Calculated properties

3-atom Ni cluster on TiN(111) terminated by a complete O layer at the positions of the next N layer, lowest-energy flat-lying configuration by r²SCAN+rVV10 (remark: an idealized termination) => shortest Ni-Ni distance in the cluster 2.27 Å, d_min to surface O 1.86 Å, total Bader charge of the cluster 1.30 e, net Hirshfeld spin moment of the cluster 3.6 μ_B, adhesion energy relative to the free cluster frozen in its supported geometry (positive = bound) 4.52 eV
Cl loss from SiBr2Cl2* to give SiBr2Cl* and Cl* on the Si-terminated (10-11) facet of hexagonal-phase MoSi2 by rev-vdW-DF2 => length of the breaking Si-Cl bond in the transition state 2.22 Å, TS imaginary mode frequency with a frozen slab (absolute value) 77 1/cm, net Bader charge of the adsorbate at the transition state -0.30 e, ΔE_ZPE‡ for the forward reaction -0.03 eV
hexagonal GaN (P63mc) with Mg substituting for 6.25% of the Ga atoms (2.7×10²¹ cm⁻³), periodic neutral impurities, r2SCAN lattice of the undoped host, spin-orbit coupling neglected by HSE06 on r²SCAN geometries (remark: not checked against measurements) => Mg contribution to the conduction band minimum 0.5 %, difference in conduction band edge energy between spin channels (minority minus majority) 0.027 eV
amorphous In-Ga-O with In:Ga = 3:1, In atom (bonded to 6 O; 2.82 Å from the defect) at interstitial H (charge +1; as a hydroxyl; nearest metals In at 2.6 Å, In at 2.6 Å, Ga at 2.8 Å, In at 2.8 Å and In at 3.2 Å) by r²SCAN (remark: not checked against measurements; a learned potential made the glass; includes a lasting rearrangement of the glass; without the cell's charged background, about 0.2 eV higher per unit of positive charge; with the core hole its sign may differ) => initial-state In 1s core-level binding energy shift relative to the In average in the defect-free film 0.09 eV, ΔE_B(In 1s, initial state) with respect to the same site in the defect-free cell -0.17 eV
gas-phase reaction GeCl2(SMe2) → GeCl2 + Me2S by r²SCAN-D4//PBE0-D3(BJ) (remark: not checked against measurements) => reaction enthalpy for bond cleavage at 298 K 85.5 kJ mol⁻¹
Ga0.75Sc0.25N with 12.5% cation-site Lu doping in the layered-hexagonal (h-BN-type) phase, layers held planar, σ = 0, single SQS configuration, Ga30Sc12Lu6N48 by GGA-PBEsol (remark: not checked against measurements) => energy referenced to the wurtzite polymorph 161.3 meV per formula unit
beta-Si3N4, Ag_i, q = -1 by r²SCAN (remark: such values missed their lab check) => N 1s initial-state CLS (binding-energy scale, perfect-crystal reference) of one atom at a distance of 2.5 Å from the defect centre -0.14 eV, N 1s initial-state CLS (binding-energy scale, perfect-crystal reference) of one atom at a distance of 2.6 Å from the defect centre -0.34 eV, N 1s initial-state CLS (binding-energy scale, perfect-crystal reference) of one atom at a distance of 2.7 Å from the defect centre -0.66 eV, mean N 1s BE shift vs. defect-free bulk in the initial-state approximation (2 atoms 2.9 Å from the defect centre, lower-valued of 2 groups at this distance) -0.37 eV, mean N 1s BE shift vs. defect-free bulk in the initial-state approximation (2 atoms 2.9 Å from the defect centre, higher-valued of 2 groups at this distance) -0.28 eV, average change in nitrogen 1s binding energy from its perfect-crystal value for 2 atoms 3.0 Å from the defect center (initial-state approximation) -0.66 eV
gas-phase dissociation InMe2(NMe2)⁺ → InMe2 + NMe2⁺ by ωB97M-V//ωB97X-D3(BJ) (remark: not checked against measurements; a ground state's spin is unsure; the ion is taken intact, though it has a lower isomer) => dissociation energy (T = 0 K) 4.56 eV
an isolated pair of neutral Co and Te atoms, lowest electronic state found, relative to the separate atoms by scalar-relativistic CCSD(T) (remark: not checked against measurements) => E_int at R = 0.3 Å 8729.5 eV, E_int at R = 0.9 Å 255.8 eV, E_int at R = 1 Å 160.7 eV, E_int at R = 1.1 Å 99.93 eV, E_int at R = 1.2 Å 63.11 eV, E_int at R = 1.3 Å 40.47 eV
the gas-phase dissociative ionization e⁻ + SiF3(acac) → SiF3 + acac⁺ (rearranged) + 2 e⁻, acac: acetylacetonato by r²SCAN-D4//ωB97X-D3(BJ) (remark: not checked against measurements) => thermodynamic energy threshold E_thr at 0 K 13.02 eV
gas-phase reaction ZnMe2 → ZnMe + Me by a collision-limit estimate on ωB97M-V//PBE0-D3(BJ) (remark: not checked against measurements) => log10 of the upper-bound first-order rate constant (s⁻¹) in the high-pressure limit at 200 °C -16.6, log10 of the upper-bound first-order rate constant (s⁻¹) in the high-pressure limit at 300 °C -10.6, log10 of the upper-bound first-order rate constant (s⁻¹) in the high-pressure limit at 400 °C -6.4
Ir(111) (clean surface), ordered monolayer of the phosphonic acid C8H19O3P (R-PO(OH)2 → RPO3H* + ½ H2, R = octyl), 4.49 molecules per square nanometre, with 2 in the computational cell by BEEF-vdW on rev-vdW-DF2 geometries (remark: not checked against measurements) => bare-substrate work function 5.72 eV
SiI3(a) → SiI2(a) + I(a) on the Si-terminated (111) face of CoSi2 by optB88-vdW//rev-vdW-DF2 (remark: not checked against measurements) => reaction energy at infinite separation of the adsorbed species -0.38 eV
single Ge-for-Si substitution in the terminating Si plane of PtSi(011), indexed with b < a < c by rev-vdW-DF2 (remark: this method missed its lab check on pure metals) => ΔE_sub (Ge from Ge(s), Si to Si(s)) -0.26 eV, segregation energy ΔE_seg referenced to a like site 5.1 Å beneath the surface (negative values favour this site) -0.73 eV
H interstitial in amorphous In-Zn-O (In:Zn = 1:1), mean of the values at the individual sites by HSE (remark: a learned potential made the glass; not checked against measurements; leaves out levels buried in the valence band, so may be too shallow; some of its traps are shallow in r2SCAN, and may ionise in a larger cell) => filled Kohn-Sham defect level relative to the conduction band minimum (charge -1, as a hydroxyl beside two trapped electrons) -0.55 eV
H2S adsorbed on single-layer MoS2 without a substrate, coverage 0.72 × 10¹⁴ cm⁻², molecular state by r²SCAN+rVV10 (remark: not checked against measurements) => ΔE_ads (negative means binding) -0.16 eV
Al(CH3CH(CH3)O) adsorbed on Al-terminated Al3Ti(110) by rev-vdW-DF2 => sum of net atomic Bader charges over the adsorbate -0.13 e, work function change upon adsorption at one adsorbate per 1.4 nm² -0.24 eV, top harmonic vibrational frequency of the adsorbed species 3019 1/cm
F⁻ formation from gaseous IrFCl2 by electron-induced ion-pair dissociation, leaving IrCl2⁺ by PBE0-D3(BJ)//ωB97X-D3(BJ) (remark: not checked against measurements) => thermodynamic energy threshold E_thr at 0 K 9.76 eV
gaseous ZrCl4(OMe2), name: tetrachloro(dimethyl ether)zirconium by r²SCAN-D4//ωB97X-D3(BJ) (remark: not checked against measurements) => vertical ionization potential 10.14 eV, adiabatic IP 9.58 eV, E(neutral) − E(anion) with both at the neutral equilibrium geometry 0.71 eV, AEA 1.14 eV, anion vertical electron detachment energy (VEDE) 1.44 eV
adsorbate-free Cu (100) facet, surface Cu atom (bonded to 8 Cu, and to Si of the adsorbate; 0.1 Å above the adsorbate-free surface's top heavy atom; one of 2 alike) beside the adsorbed product of the step SiMe3(NMe2) → SiMe3* + NMe2*, at a coverage of 0.99/nm² by r²SCAN ΔSCF on r²SCAN+rVV10 geometries (remark: its lab check passed, but had no case like this; the product may have lower forms) => copper 2p3/2 electron binding energy below the Fermi level after calibration against a single experimental peak 932.70 eV, binding energy offset of the copper 2p3/2 photoemission peak from the substrate's own peak -0.10 eV, initial-state contribution to the substrate-referenced copper 2p3/2 binding-energy shift -0.27 eV, Cu 2p3/2 XPS shift due to final-state effects, measured from the substrate's own peak 0.17 eV
diamond cubic Si, N_i, net magnetization 0 μB (q = +1), 1 μB (q = 0) by DD-r²SCAN + one-dimensional multiphonon theory with HSE06 coupling (remark: such values missed their lab check badly, and real capture can be far faster) => direct multiphonon hole capture cross-section at 300 K, charge state 0 9.1e-18 cm²
gas-phase reaction Si(CH3)3(OCH3) + SiF(OH)(OSiH3)2 → Si(CH3)3(OSiF(OSiH3)2) + CH3OH, second reactant: a molecular model of a silanol beside a fluoride; surface modeled: silica by PW6B95-D3(BJ)//ωB97X-D3(BJ) (remark: not checked against measurements) => ΔH‡(298 K) relative to separated reactants on the singlet surface 84.6 kJ mol⁻¹
rutile TiO2 codoped with 4 Ga_Ti and 4 Sb_Ti per 8 f.u., lowest arrangement found, stress-free, space group P-421m, the ideal rutile cell's axes a ≤ b, single domain at 0 K and fixed strain by DFT-LDA (remark: the same calculation in r2SCAN+rVV10 missed its lab check; undoped rutile TiO2 comes out much too soft) => Tr(ε_static)/3 12.6, ε_s along a 13.6, static relative permittivity along the b axis 13.6, static dielectric tensor component ε_cc 10.6
gas-phase reaction GaMe2(OiPr) + NH3 → GaMe2(NH2) + iPrOH by ωB97M-V//PBE0-D3(BJ) (remark: not checked against measurements) => reaction enthalpy change, ΔH_rxn (298 K) 22.3 kJ mol⁻¹, reaction Gibbs energy, Δ_rG, at T = 298 K and p = 1 bar 15 kJ mol⁻¹, reaction Gibbs energy, Δ_rG, at T = 500 K and p = 1 bar 7 kJ mol⁻¹, reaction Gibbs energy, Δ_rG, at T = 700 K and p = 1 bar -1 kJ mol⁻¹